First-principles data

## Ga2Co3Mn3 [Pmmm]
r2SCAN meta-GGA results
remark: the magnetic order is undecided
largest atomic moment: 3.58 μB
magnetisation: 1.75 T
size of the spin polarisation at Fermi level: 22 %
lead of parallel spins over the best other order: 2 meV per magnetic atom